Relaxed structures from a DFT study of these cases:
- a 2-atom Sb cluster on 4H-SiC(0001), with one H on each top Si atom
- a single Sb adatom on 4H-SiC(0001), with one H on each top Si atom
- a 3-atom Sb cluster on 4H-SiC(0001), with one H on each top Si atom
- a 4-atom Sb cluster on 4H-SiC(0001), with one H on each top Si atom
- a 5-atom Sb cluster on 4H-SiC(0001), with one H on each top Si atom
- a 6-atom Sb cluster on 4H-SiC(0001), with one H on each top Si atom

They can include metastable forms and reference structures, such as a clean host or a free molecule. Learned potentials proposed many of the starting structures, and made any amorphous part.

A slab (C48H24Sb4Si48), relaxed in r2SCAN+rVV10 with the first 36 atoms held:
124
Lattice="10.6518 0 0 -5.3259 9.2248 0 0 0 29.3" pbc="T T F"
H 0 0 2
H 5.326 0 2
H 2.663 1.537 2
H 7.989 1.537 2
H 0 3.075 2
H 5.326 3.075 2
H -2.663 4.612 2
H 2.663 4.612 2
H 0 6.15 2
H 5.326 6.15 2
H -2.663 7.687 2
H 2.663 7.687 2
C 0 0 3.098
C 5.326 0 3.098
C 2.663 1.537 3.098
C 7.989 1.537 3.098
C 0 3.075 3.098
C 5.326 3.075 3.098
C -2.663 4.612 3.098
C 2.663 4.612 3.098
C 0 6.15 3.098
C 5.326 6.15 3.098
C -2.663 7.687 3.098
C 2.663 7.687 3.098
Si 3.551 0 3.729
Si 8.876 0 3.729
Si 0.888 1.537 3.729
Si 6.214 1.537 3.729
Si -1.775 3.075 3.729
Si 3.551 3.075 3.729
Si 0.888 4.612 3.729
Si 6.214 4.612 3.729
Si -1.775 6.15 3.729
Si 3.551 6.15 3.729
Si -4.438 7.687 3.729
Si 0.888 7.687 3.729
C 3.551 0 5.617
C 8.877 0 5.617
C 0.888 1.537 5.617
C 6.214 1.538 5.617
C -1.775 3.075 5.617
C 3.551 3.075 5.617
C 0.888 4.612 5.617
C 6.214 4.612 5.617
C -1.775 6.15 5.616
C 3.551 6.15 5.617
C -4.438 7.687 5.617
C 0.888 7.688 5.617
Si 0 0 6.246
Si 5.327 0 6.245
Si 2.663 1.537 6.246
Si 7.989 1.537 6.246
Si 0 3.074 6.245
Si 5.326 3.075 6.246
Si -2.663 4.612 6.245
Si 2.663 4.612 6.245
Si 0 6.149 6.244
Si 5.326 6.15 6.245
Si -2.663 7.687 6.245
Si 2.663 7.687 6.246
C 0 0 8.129
C 5.327 0.001 8.128
C 2.663 1.538 8.129
C 7.989 1.537 8.13
C 0.001 3.074 8.129
C 5.326 3.075 8.129
C -2.663 4.612 8.128
C 2.663 4.612 8.129
C 0.001 6.15 8.127
C 5.325 6.15 8.129
C -2.663 7.688 8.127
C 2.663 7.688 8.129
Si 1.775 0 8.763
Si 7.101 0 8.765
Si -0.887 1.537 8.765
Si 4.439 1.537 8.765
Si 1.776 3.075 8.765
Si 7.101 3.075 8.764
Si -0.887 4.612 8.761
Si 4.438 4.612 8.764
Si -3.551 6.15 8.761
Si 1.776 6.15 8.763
Si -0.887 7.688 8.76
Si 4.438 7.687 8.765
C -0.887 7.688 10.649
C 1.775 0 10.655
C 7.101 0 10.658
C -0.887 1.537 10.658
C 4.439 1.537 10.658
C 1.776 3.074 10.658
C 7.101 3.075 10.655
C -0.887 4.612 10.652
C 4.438 4.612 10.657
C 1.776 6.149 10.654
C -3.551 6.15 10.653
C 4.438 7.687 10.658
Si 0.001 -0.001 11.274
Si 2.663 1.536 11.274
Si 7.989 1.538 11.274
Si 0 3.076 11.273
Si 5.327 3.075 11.274
Si -2.662 4.613 11.268
Si 2.663 4.612 11.274
Si 5.327 6.149 11.272
Si -0.001 6.151 11.264
Si -2.661 7.687 11.265
Si 2.662 7.687 11.274
Si -0.001 9.223 11.274
H 2.662 1.533 12.765
H 7.989 1.541 12.766
H -0.003 3.08 12.765
H 5.33 3.077 12.765
H -2.661 4.615 12.759
H 2.661 4.615 12.765
H 5.33 6.148 12.764
H -0.006 6.155 12.756
H -2.654 7.686 12.757
H 2.66 7.684 12.765
H -5.322 9.223 12.765
H -0.005 9.216 12.765
Sb -3.469 7.07 15.644
Sb -0.039 5.386 15.675
Sb 8.029 4.467 16.078
Sb -0.96 7.86 16.512

A slab (C48H24Sb4Si48), relaxed in r2SCAN+rVV10 with the first 36 atoms held:
124
Lattice="10.6518 0 0 -5.3259 9.2248 0 0 0 29.3" pbc="T T F"
H 0 0 2
H 5.326 0 2
H 2.663 1.537 2
H 7.989 1.537 2
H 0 3.075 2
H 5.326 3.075 2
H -2.663 4.612 2
H 2.663 4.612 2
H 0 6.15 2
H 5.326 6.15 2
H -2.663 7.687 2
H 2.663 7.687 2
C 0 0 3.098
C 5.326 0 3.098
C 2.663 1.537 3.098
C 7.989 1.537 3.098
C 0 3.075 3.098
C 5.326 3.075 3.098
C -2.663 4.612 3.098
C 2.663 4.612 3.098
C 0 6.15 3.098
C 5.326 6.15 3.098
C -2.663 7.687 3.098
C 2.663 7.687 3.098
Si 3.551 0 3.729
Si 8.876 0 3.729
Si 0.888 1.537 3.729
Si 6.214 1.537 3.729
Si -1.775 3.075 3.729
Si 3.551 3.075 3.729
Si 0.888 4.612 3.729
Si 6.214 4.612 3.729
Si -1.775 6.15 3.729
Si 3.551 6.15 3.729
Si -4.438 7.687 3.729
Si 0.888 7.687 3.729
C 3.551 0 5.617
C 8.876 0 5.617
C 0.888 1.537 5.617
C 6.214 1.537 5.617
C -1.775 3.075 5.617
C 3.551 3.075 5.617
C 0.888 4.612 5.617
C 6.214 4.612 5.617
C -1.775 6.15 5.617
C 3.551 6.15 5.617
C -4.438 7.687 5.617
C 0.888 7.687 5.617
Si 0 0 6.245
Si 5.326 0 6.245
Si 2.663 1.537 6.245
Si 7.989 1.537 6.245
Si 0 3.075 6.244
Si 5.326 3.075 6.245
Si -2.663 4.612 6.245
Si 2.664 4.612 6.245
Si 0 6.15 6.245
Si 5.326 6.15 6.245
Si -2.663 7.687 6.245
Si 2.663 7.687 6.245
C 0 0 8.128
C 5.326 -0.001 8.129
C 2.664 1.538 8.129
C 7.989 1.537 8.128
C 0.001 3.075 8.128
C 5.326 3.075 8.128
C -2.663 4.612 8.128
C 2.664 4.612 8.128
C 0.001 6.15 8.128
C 5.326 6.15 8.129
C -2.663 7.688 8.128
C 2.663 7.687 8.129
Si 1.775 0 8.763
Si 7.101 -0.001 8.763
Si -0.887 1.537 8.761
Si 4.439 1.537 8.763
Si 1.776 3.075 8.762
Si 7.102 3.075 8.762
Si -0.888 4.612 8.761
Si 4.439 4.612 8.763
Si 1.776 6.149 8.762
Si -3.55 6.15 8.763
Si -0.888 7.687 8.762
Si 4.438 7.687 8.763
C 1.775 0 10.655
C 4.438 1.537 10.655
C 9.764 1.536 10.653
C 1.776 3.075 10.653
C 7.101 3.074 10.655
C -0.888 4.613 10.653
C 4.439 4.612 10.655
C -3.55 6.15 10.655
C 1.775 6.149 10.655
C -0.888 7.686 10.655
C 4.439 7.687 10.655
C 1.775 9.223 10.655
Si 0 0 11.271
Si 5.326 -0.001 11.271
Si 2.663 1.538 11.271
Si 7.989 1.536 11.27
Si 0 3.075 11.266
Si 5.326 3.074 11.271
Si -2.663 4.612 11.27
Si 2.664 4.612 11.271
Si 0 6.149 11.271
Si 5.326 6.149 11.272
Si -2.663 7.687 11.271
Si 2.664 7.686 11.271
H 0 0.001 12.762
H 5.326 -0.001 12.761
H 2.663 1.537 12.761
H 7.99 1.537 12.761
H -0.001 3.075 12.755
H 5.325 3.074 12.762
H -2.661 4.612 12.761
H 2.663 4.612 12.761
H 0 6.148 12.761
H 5.327 6.149 12.762
H -2.662 7.686 12.762
H 2.664 7.687 12.762
Sb -0.807 1.665 15.674
Sb 1.633 3.078 15.653
Sb -0.811 4.485 15.675
Sb 0.026 3.075 17.977

A slab (C48H24Sb4Si48), relaxed in r2SCAN+rVV10 with the first 36 atoms held:
124
Lattice="10.6518 0 0 -5.3259 9.2248 0 0 0 29.3" pbc="T T F"
H 0 0 2
H 5.326 0 2
H 2.663 1.537 2
H 7.989 1.537 2
H 0 3.075 2
H 5.326 3.075 2
H -2.663 4.612 2
H 2.663 4.612 2
H 0 6.15 2
H 5.326 6.15 2
H -2.663 7.687 2
H 2.663 7.687 2
C 0 0 3.098
C 5.326 0 3.098
C 2.663 1.537 3.098
C 7.989 1.537 3.098
C 0 3.075 3.098
C 5.326 3.075 3.098
C -2.663 4.612 3.098
C 2.663 4.612 3.098
C 0 6.15 3.098
C 5.326 6.15 3.098
C -2.663 7.687 3.098
C 2.663 7.687 3.098
Si 3.551 0 3.729
Si 8.876 0 3.729
Si 0.888 1.537 3.729
Si 6.214 1.537 3.729
Si -1.775 3.075 3.729
Si 3.551 3.075 3.729
Si 0.888 4.612 3.729
Si 6.214 4.612 3.729
Si -1.775 6.15 3.729
Si 3.551 6.15 3.729
Si -4.438 7.687 3.729
Si 0.888 7.687 3.729
C 3.551 0 5.617
C 8.877 0 5.617
C 0.888 1.538 5.617
C 6.214 1.537 5.617
C -1.775 3.075 5.617
C 3.551 3.075 5.617
C 0.888 4.612 5.617
C 6.214 4.612 5.617
C -1.775 6.15 5.617
C 3.551 6.15 5.617
C -4.438 7.688 5.617
C 0.888 7.687 5.617
Si 0.001 0 6.245
Si 5.326 0 6.245
Si 2.663 1.538 6.245
Si 7.99 1.538 6.246
Si 0 3.075 6.246
Si 5.327 3.075 6.245
Si -2.662 4.613 6.245
Si 2.663 4.613 6.245
Si 0 6.15 6.246
Si 5.327 6.15 6.245
Si -2.662 7.688 6.245
Si 2.663 7.688 6.245
C 0.001 0.001 8.129
C 5.327 0.001 8.129
C 2.664 1.538 8.129
C 7.99 1.538 8.129
C 0.001 3.076 8.13
C 5.327 3.075 8.129
C -2.662 4.613 8.129
C 2.663 4.613 8.129
C 0 6.151 8.129
C 5.327 6.151 8.129
C -2.662 7.689 8.129
C 2.663 7.688 8.129
Si 1.776 0.001 8.764
Si 7.102 0.001 8.763
Si -0.887 1.538 8.764
Si 4.439 1.538 8.763
Si 1.776 3.076 8.764
Si 7.103 3.076 8.763
Si -0.887 4.613 8.764
Si 4.439 4.613 8.761
Si -3.549 6.151 8.762
Si 1.776 6.15 8.763
Si -0.886 7.688 8.764
Si 4.439 7.689 8.762
C 1.775 0 10.657
C 7.101 0.001 10.655
C -0.887 1.538 10.657
C 4.438 1.537 10.655
C 1.776 3.075 10.656
C 7.103 3.075 10.655
C -0.887 4.613 10.657
C 4.438 4.612 10.653
C 1.775 6.15 10.655
C -3.549 6.15 10.653
C -0.886 7.688 10.656
C 4.438 7.688 10.654
Si 0 -0.001 11.273
Si 5.326 0.001 11.273
Si 2.663 1.538 11.273
Si 7.989 1.538 11.272
Si 0.001 3.075 11.273
Si 5.327 3.075 11.267
Si -2.663 4.613 11.272
Si 2.664 4.612 11.271
Si 5.327 6.15 11.266
Si 0.001 6.15 11.272
Si -2.662 7.687 11.27
Si 2.663 7.688 11.268
H 5.326 0.005 12.764
H 2.665 1.539 12.764
H 7.989 1.536 12.763
H 0.001 3.075 12.764
H 5.327 3.073 12.758
H 2.666 4.614 12.762
H 7.986 4.615 12.763
H 5.328 6.15 12.756
H 0 6.151 12.764
H -2.662 7.686 12.762
H 2.662 7.688 12.759
H 5.325 9.22 12.765
Sb 4.853 4.446 15.7
Sb 4.112 7.167 15.7
Sb 6.838 6.448 15.761
Sb 5.211 6.006 18.03

A slab (C48H24Sb4Si48), relaxed in PBEsol with the first 36 atoms held:
124
Lattice="10.6518 0 0 -5.3259 9.2248 0 0 0 29.3" pbc="T T F"
H 0 0 2
H 5.326 0 2
H 2.663 1.537 2
H 7.989 1.537 2
H 0 3.075 2
H 5.326 3.075 2
H -2.663 4.612 2
H 2.663 4.612 2
H 0 6.15 2
H 5.326 6.15 2
H -2.663 7.687 2
H 2.663 7.687 2
C 0 0 3.098
C 5.326 0 3.098
C 2.663 1.537 3.098
C 7.989 1.537 3.098
C 0 3.075 3.098
C 5.326 3.075 3.098
C -2.663 4.612 3.098
C 2.663 4.612 3.098
C 0 6.15 3.098
C 5.326 6.15 3.098
C -2.663 7.687 3.098
C 2.663 7.687 3.098
Si 3.551 0 3.729
Si 8.876 0 3.729
Si 0.888 1.537 3.729
Si 6.214 1.537 3.729
Si -1.775 3.075 3.729
Si 3.551 3.075 3.729
Si 0.888 4.612 3.729
Si 6.214 4.612 3.729
Si -1.775 6.15 3.729
Si 3.551 6.15 3.729
Si -4.438 7.687 3.729
Si 0.888 7.687 3.729
C 3.551 0 5.617
C 8.877 0 5.617
C 0.888 1.537 5.617
C 6.214 1.537 5.617
C -1.775 3.075 5.617
C 3.551 3.075 5.617
C 0.888 4.612 5.617
C 6.214 4.612 5.617
C -1.775 6.15 5.617
C 3.551 6.15 5.617
C -4.438 7.687 5.617
C 0.888 7.687 5.617
Si 0 0 6.247
Si 5.326 0 6.247
Si 2.663 1.537 6.247
Si 7.989 1.538 6.247
Si 0 3.075 6.247
Si 5.326 3.075 6.247
Si -2.663 4.612 6.247
Si 2.663 4.612 6.247
Si 0 6.15 6.247
Si 5.326 6.15 6.247
Si -2.663 7.687 6.247
Si 2.663 7.687 6.247
C 0 0 8.131
C 5.326 0 8.132
C 2.663 1.537 8.131
C 7.989 1.538 8.132
C 0 3.075 8.132
C 5.326 3.075 8.132
C -2.663 4.612 8.132
C 2.664 4.612 8.131
C 0 6.15 8.132
C 5.326 6.149 8.132
C -2.663 7.687 8.132
C 2.663 7.687 8.132
Si 1.775 0 8.766
Si 7.101 0 8.767
Si -0.888 1.537 8.767
Si 4.439 1.537 8.767
Si 1.775 3.075 8.766
Si 7.101 3.075 8.768
Si -0.887 4.612 8.768
Si 4.439 4.612 8.767
Si -3.55 6.15 8.768
Si 1.776 6.149 8.766
Si -0.887 7.687 8.767
Si 4.439 7.687 8.766
C 1.775 0 10.659
C 7.101 0 10.66
C -0.887 1.537 10.66
C 4.439 1.537 10.659
C 1.775 3.076 10.658
C 7.101 3.075 10.662
C -0.887 4.612 10.661
C 4.438 4.612 10.66
C -3.55 6.15 10.661
C 1.775 6.149 10.659
C -0.888 7.687 10.66
C 4.44 7.687 10.659
Si 0.001 0 11.276
Si 5.326 0 11.279
Si 2.663 1.538 11.272
Si 7.989 1.537 11.278
Si 0 3.075 11.277
Si 5.325 3.075 11.278
Si -2.663 4.612 11.279
Si 2.663 4.612 11.276
Si 5.326 6.15 11.277
Si 0 6.15 11.278
Si -2.663 7.688 11.278
Si 2.664 7.687 11.274
H 0.001 -0.001 12.78
H 2.666 1.537 12.78
H 7.987 1.533 12.783
H 0.003 3.074 12.78
H 5.323 3.072 12.783
H -2.663 4.613 12.782
H 2.662 4.611 12.78
H 0.002 6.153 12.783
H 5.325 6.151 12.78
H -2.661 7.691 12.783
H 2.663 7.688 12.78
H 0.001 9.223 12.787
Sb 3.481 0.918 15.616
Sb 1.444 8.327 15.555
Sb 6.044 1.651 16.317
Sb -1.104 7.575 16.294

A slab (C48H24Sb4Si48), relaxed in rev-vdW-DF2 with the first 36 atoms held:
124
Lattice="10.6518 0 0 -5.3259 9.2248 0 0 0 29.3" pbc="T T F"
H 0 0 2
H 5.326 0 2
H 2.663 1.537 2
H 7.989 1.537 2
H 0 3.075 2
H 5.326 3.075 2
H -2.663 4.612 2
H 2.663 4.612 2
H 0 6.15 2
H 5.326 6.15 2
H -2.663 7.687 2
H 2.663 7.687 2
C 0 0 3.098
C 5.326 0 3.098
C 2.663 1.537 3.098
C 7.989 1.537 3.098
C 0 3.075 3.098
C 5.326 3.075 3.098
C -2.663 4.612 3.098
C 2.663 4.612 3.098
C 0 6.15 3.098
C 5.326 6.15 3.098
C -2.663 7.687 3.098
C 2.663 7.687 3.098
Si 3.551 0 3.729
Si 8.876 0 3.729
Si 0.888 1.537 3.729
Si 6.214 1.537 3.729
Si -1.775 3.075 3.729
Si 3.551 3.075 3.729
Si 0.888 4.612 3.729
Si 6.214 4.612 3.729
Si -1.775 6.15 3.729
Si 3.551 6.15 3.729
Si -4.438 7.687 3.729
Si 0.888 7.687 3.729
C 3.551 0 5.624
C 8.877 0 5.624
C 0.888 1.537 5.624
C 6.214 1.537 5.624
C -1.775 3.075 5.624
C 3.551 3.075 5.624
C 0.888 4.612 5.624
C 6.214 4.612 5.624
C -1.775 6.15 5.624
C 3.551 6.15 5.624
C -4.438 7.687 5.624
C 0.888 7.687 5.624
Si 0 0 6.259
Si 5.327 0 6.259
Si 2.663 1.538 6.259
Si 7.989 1.537 6.26
Si 0 3.075 6.259
Si 5.327 3.075 6.259
Si -2.663 4.612 6.26
Si 2.663 4.612 6.259
Si 0 6.149 6.259
Si 5.326 6.15 6.259
Si -2.663 7.687 6.259
Si 2.663 7.687 6.259
C 0.001 0 8.149
C 5.326 0 8.149
C 2.664 1.538 8.149
C 0 3.075 8.149
C 5.327 3.076 8.15
C 2.664 4.613 8.149
C 0 6.149 8.15
C 5.327 6.149 8.15
C -2.663 7.687 8.149
C 2.663 7.687 8.15
C 7.989 1.538 8.15
C -2.663 4.612 8.15
Si 1.776 0 8.788
Si 7.102 0 8.789
Si -0.887 1.537 8.79
Si 4.439 1.538 8.788
Si 1.775 3.076 8.787
Si 7.102 3.075 8.791
Si -0.888 4.612 8.791
Si 4.439 4.612 8.79
Si -3.55 6.15 8.791
Si 1.775 6.149 8.789
Si -0.887 7.687 8.79
Si 4.439 7.687 8.788
C 1.776 -0.001 10.687
C 7.102 0 10.689
C -0.887 1.537 10.69
C 4.439 1.538 10.687
C 1.774 3.077 10.685
C 7.102 3.075 10.691
C -0.888 4.612 10.691
C 4.438 4.613 10.69
C -3.55 6.149 10.691
C 1.775 6.149 10.688
C -0.887 7.686 10.689
C 4.441 7.687 10.686
Si 0.001 -0.001 11.312
Si 5.325 0 11.312
Si 2.662 1.539 11.304
Si 7.989 1.537 11.315
Si 0.001 3.075 11.313
Si 5.325 3.075 11.314
Si -2.663 4.612 11.316
Si 2.663 4.612 11.313
Si 0.001 6.15 11.314
Si 5.326 6.15 11.314
Si -2.662 7.687 11.313
Si 2.666 7.686 11.307
H 5.324 0.001 12.812
H 2.659 1.544 12.804
H 7.99 1.535 12.816
H 0.004 3.074 12.814
H 5.324 3.072 12.816
H -2.662 4.613 12.817
H 2.661 4.611 12.814
H 0.001 6.149 12.815
H 5.324 6.152 12.815
H -2.662 7.688 12.815
H 2.674 7.683 12.807
H -5.323 9.223 12.814
Sb 3.44 0.912 15.649
Sb 1.438 8.296 15.594
Sb 6.032 1.651 16.346
Sb -1.139 7.543 16.331

A slab (C48H24Sb4Si48), relaxed in PBEsol with the first 36 atoms held:
124
Lattice="10.6518 0 0 -5.3259 9.2248 0 0 0 29.3" pbc="T T F"
H 0 0 2
H 5.326 0 2
H 2.663 1.537 2
H 7.989 1.537 2
H 0 3.075 2
H 5.326 3.075 2
H -2.663 4.612 2
H 2.663 4.612 2
H 0 6.15 2
H 5.326 6.15 2
H -2.663 7.687 2
H 2.663 7.687 2
C 0 0 3.098
C 5.326 0 3.098
C 2.663 1.537 3.098
C 7.989 1.537 3.098
C 0 3.075 3.098
C 5.326 3.075 3.098
C -2.663 4.612 3.098
C 2.663 4.612 3.098
C 0 6.15 3.098
C 5.326 6.15 3.098
C -2.663 7.687 3.098
C 2.663 7.687 3.098
Si 3.551 0 3.729
Si 8.876 0 3.729
Si 0.888 1.537 3.729
Si 6.214 1.537 3.729
Si -1.775 3.075 3.729
Si 3.551 3.075 3.729
Si 0.888 4.612 3.729
Si 6.214 4.612 3.729
Si -1.775 6.15 3.729
Si 3.551 6.15 3.729
Si -4.438 7.687 3.729
Si 0.888 7.687 3.729
C 3.551 0 5.617
C 8.877 0 5.617
C 0.888 1.537 5.617
C 6.214 1.537 5.617
C -1.775 3.075 5.617
C 3.551 3.075 5.617
C 0.888 4.612 5.617
C 6.214 4.612 5.617
C -1.775 6.149 5.617
C 3.551 6.15 5.617
C -4.438 7.687 5.617
C 0.888 7.687 5.617
Si 0 -0.001 6.247
Si 5.326 0 6.247
Si 2.663 1.537 6.247
Si 7.989 1.537 6.247
Si 0 3.075 6.247
Si 5.326 3.075 6.247
Si -2.663 4.612 6.247
Si 2.663 4.612 6.247
Si 0 6.15 6.247
Si 5.326 6.149 6.247
Si -2.663 7.687 6.247
Si 2.663 7.687 6.247
C 0 -0.001 8.132
C 5.326 0 8.132
C 2.663 1.537 8.131
C 7.989 1.538 8.131
C 0 3.074 8.132
C 5.326 3.075 8.132
C -2.663 4.612 8.132
C 2.663 4.612 8.132
C 0 6.15 8.131
C 5.326 6.149 8.132
C -2.663 7.686 8.132
C 2.663 7.687 8.132
Si 1.776 -0.001 8.767
Si 7.101 0 8.767
Si -0.888 1.537 8.767
Si 4.438 1.537 8.767
Si 1.776 3.075 8.767
Si 7.101 3.075 8.768
Si -0.887 4.612 8.767
Si 4.438 4.612 8.767
Si -3.551 6.149 8.767
Si 1.775 6.15 8.768
Si -0.887 7.687 8.767
Si 4.439 7.687 8.767
C 1.775 0 10.661
C 7.102 0.001 10.66
C -0.887 1.537 10.659
C 4.439 1.538 10.66
C 1.775 3.074 10.659
C 7.102 3.075 10.661
C -0.887 4.612 10.659
C 4.438 4.612 10.66
C -3.55 6.149 10.66
C 1.775 6.15 10.661
C -0.887 7.688 10.66
C 4.438 7.687 10.66
Si 0 0 11.277
Si 5.326 0 11.277
Si 2.663 1.538 11.276
Si 7.99 1.538 11.277
Si 0 3.075 11.278
Si 5.326 3.075 11.277
Si -2.662 4.612 11.277
Si 2.663 4.612 11.277
Si 0 6.149 11.277
Si 5.326 6.149 11.277
Si -2.663 7.687 11.277
Si 2.663 7.688 11.277
H -0.003 0.005 12.782
H 5.326 0 12.78
H 2.66 1.543 12.781
H 7.996 1.538 12.782
H 0 3.075 12.783
H 5.325 3.075 12.781
H -2.657 4.612 12.782
H 2.66 4.607 12.782
H -0.003 6.144 12.782
H 5.326 6.15 12.78
H -2.663 7.687 12.781
H 2.664 7.688 12.78
Sb -0.807 1.666 15.694
Sb 1.632 3.077 15.675
Sb -0.81 4.484 15.695
Sb 0.024 3.075 17.997

A slab (C48H24Sb4Si48), relaxed in rev-vdW-DF2 with the first 36 atoms held:
124
Lattice="10.6518 0 0 -5.3259 9.2248 0 0 0 29.3" pbc="T T F"
H 0 0 2
H 5.326 0 2
H 2.663 1.537 2
H 7.989 1.537 2
H 0 3.075 2
H 5.326 3.075 2
H -2.663 4.612 2
H 2.663 4.612 2
H 0 6.15 2
H 5.326 6.15 2
H -2.663 7.687 2
H 2.663 7.687 2
C 0 0 3.098
C 5.326 0 3.098
C 2.663 1.537 3.098
C 7.989 1.537 3.098
C 0 3.075 3.098
C 5.326 3.075 3.098
C -2.663 4.612 3.098
C 2.663 4.612 3.098
C 0 6.15 3.098
C 5.326 6.15 3.098
C -2.663 7.687 3.098
C 2.663 7.687 3.098
Si 3.551 0 3.729
Si 8.876 0 3.729
Si 0.888 1.537 3.729
Si 6.214 1.537 3.729
Si -1.775 3.075 3.729
Si 3.551 3.075 3.729
Si 0.888 4.612 3.729
Si 6.214 4.612 3.729
Si -1.775 6.15 3.729
Si 3.551 6.15 3.729
Si -4.438 7.687 3.729
Si 0.888 7.687 3.729
C 3.551 0 5.624
C 8.876 0 5.624
C 0.888 1.537 5.624
C 6.214 1.537 5.624
C -1.775 3.075 5.624
C 3.551 3.075 5.624
C 0.888 4.612 5.624
C 6.214 4.612 5.624
C 3.551 6.15 5.624
C -1.775 6.15 5.624
C -4.438 7.688 5.624
C 0.888 7.687 5.624
Si 0 0 6.259
Si 5.326 0 6.259
Si 2.663 1.537 6.26
Si 7.989 1.538 6.26
Si 0 3.075 6.259
Si 5.327 3.075 6.259
Si -2.663 4.612 6.259
Si 2.664 4.612 6.259
Si 0 6.15 6.259
Si 5.326 6.15 6.259
Si -2.663 7.687 6.259
Si 2.663 7.687 6.259
C 0 0 8.149
C 5.326 -0.001 8.15
C 2.664 1.538 8.15
C 7.989 1.537 8.15
C 0.001 3.075 8.149
C 5.326 3.075 8.15
C -2.663 4.612 8.149
C 2.664 4.612 8.149
C 0.001 6.15 8.15
C 5.326 6.15 8.15
C -2.663 7.688 8.15
C 2.663 7.687 8.15
Si 1.776 0 8.79
Si 7.101 -0.001 8.79
Si -0.887 1.538 8.789
Si 4.44 1.537 8.79
Si 1.776 3.075 8.789
Si 7.102 3.075 8.789
Si -0.888 4.612 8.789
Si 4.439 4.613 8.79
Si 1.776 6.149 8.79
Si -3.55 6.15 8.79
Si -0.888 7.687 8.789
Si 4.438 7.687 8.79
C 1.776 0.001 10.689
C -0.888 1.537 10.687
C 4.439 1.537 10.689
C 1.777 3.075 10.688
C 7.102 3.074 10.689
C -0.888 4.613 10.687
C 4.439 4.612 10.689
C 1.776 6.149 10.689
C -3.55 6.15 10.689
C -0.888 7.687 10.689
C 4.439 7.687 10.689
C 1.775 9.223 10.689
Si 0 0 11.313
Si 5.326 -0.001 11.313
Si 2.664 1.538 11.313
Si 7.989 1.536 11.312
Si 0 3.075 11.309
Si 5.326 3.075 11.313
Si -2.663 4.612 11.311
Si 2.664 4.612 11.313
Si 0 6.149 11.313
Si 5.326 6.15 11.313
Si -2.663 7.688 11.313
Si 2.664 7.686 11.313
H 0.001 -0.001 12.814
H 5.326 -0.001 12.814
H 2.664 1.536 12.814
H 7.988 1.536 12.813
H 0 3.075 12.807
H 5.326 3.074 12.814
H -2.663 4.612 12.812
H 2.664 4.613 12.813
H 5.327 6.149 12.814
H 0 6.15 12.813
H -2.662 7.687 12.814
H 2.663 7.687 12.814
Sb -0.816 1.651 15.737
Sb 1.647 3.077 15.723
Sb -0.819 4.497 15.738
Sb 0.018 3.075 18.061

A slab (C48H24Sb5Si48, net moment 1 μB), relaxed in r2SCAN+rVV10 with the first 36 atoms held:
125
Lattice="10.6518 0 0 -5.3259 9.2248 0 0 0 29.3" pbc="T T F"
H 0 0 2
H 5.326 0 2
H 2.663 1.537 2
H 7.989 1.537 2
H 0 3.075 2
H 5.326 3.075 2
H -2.663 4.612 2
H 2.663 4.612 2
H 0 6.15 2
H 5.326 6.15 2
H -2.663 7.687 2
H 2.663 7.687 2
C 0 0 3.098
C 5.326 0 3.098
C 2.663 1.537 3.098
C 7.989 1.537 3.098
C 0 3.075 3.098
C 5.326 3.075 3.098
C -2.663 4.612 3.098
C 2.663 4.612 3.098
C 0 6.15 3.098
C 5.326 6.15 3.098
C -2.663 7.687 3.098
C 2.663 7.687 3.098
Si 3.551 0 3.729
Si 8.876 0 3.729
Si 0.888 1.537 3.729
Si 6.214 1.537 3.729
Si -1.775 3.075 3.729
Si 3.551 3.075 3.729
Si 0.888 4.612 3.729
Si 6.214 4.612 3.729
Si -1.775 6.15 3.729
Si 3.551 6.15 3.729
Si -4.438 7.687 3.729
Si 0.888 7.687 3.729
C 3.55 -0.001 5.617
C 8.876 -0.001 5.617
C 0.887 1.537 5.617
C 6.213 1.537 5.617
C -1.776 3.074 5.617
C 3.55 3.074 5.617
C 0.887 4.612 5.617
C 6.213 4.612 5.617
C -1.776 6.149 5.617
C 3.55 6.149 5.617
C -4.439 7.686 5.617
C 0.887 7.686 5.617
Si 2.662 1.536 6.245
Si 7.988 1.536 6.245
Si -0.001 3.073 6.245
Si 5.325 3.073 6.245
Si 2.662 4.611 6.245
Si 7.988 4.611 6.245
Si -0.001 6.148 6.245
Si 5.325 6.148 6.245
Si -2.664 7.686 6.245
Si 2.662 7.685 6.245
Si -0.001 9.223 6.245
Si 5.325 9.223 6.245
C 2.661 1.535 8.129
C 7.987 1.535 8.129
C -0.001 3.072 8.129
C 5.324 3.073 8.129
C 2.661 4.61 8.13
C 7.987 4.61 8.128
C -0.001 6.147 8.129
C 5.324 6.148 8.129
C -2.665 7.685 8.129
C 2.661 7.684 8.129
C -0.002 9.223 8.128
C 5.324 9.222 8.128
Si 4.436 1.534 8.763
Si 9.763 1.534 8.763
Si 1.773 3.072 8.764
Si 7.099 3.072 8.764
Si -0.89 4.609 8.763
Si 4.436 4.609 8.763
Si 1.773 6.147 8.764
Si 7.099 6.147 8.764
Si -0.889 7.684 8.762
Si 4.436 7.685 8.764
Si -3.553 9.223 8.763
Si 1.773 9.221 8.763
C 1.773 -0.001 10.654
C 4.436 1.535 10.656
C 9.763 1.535 10.655
C 1.774 3.073 10.658
C 7.1 3.073 10.656
C -0.891 4.61 10.656
C 4.437 4.611 10.656
C 1.774 6.148 10.658
C 7.1 6.148 10.656
C -0.888 7.686 10.654
C 4.436 7.686 10.656
C 1.773 9.221 10.654
Si 2.662 1.535 11.274
Si 7.988 1.534 11.269
Si -0.003 3.074 11.27
Si 5.324 3.073 11.269
Si 2.662 4.611 11.274
Si 7.986 4.611 11.275
Si -0.003 6.148 11.269
Si 5.324 6.149 11.269
Si -2.664 7.688 11.269
Si 2.662 7.687 11.274
Si -0.001 9.223 11.273
Si 5.325 9.224 11.274
H 2.662 1.534 12.766
H 7.989 1.527 12.758
H -0.006 3.076 12.764
H 5.321 3.072 12.761
H 2.664 4.611 12.766
H 7.987 4.61 12.767
H -0.006 6.145 12.763
H 5.322 6.148 12.762
H -2.662 7.694 12.758
H 2.662 7.687 12.766
H -0.002 9.223 12.765
H 5.325 9.223 12.765
Sb 7.014 2.369 15.783
Sb -1.088 6.017 15.832
Sb -3.621 6.848 15.773
Sb -1.1 3.203 15.851
Sb 5.443 4.612 15.869
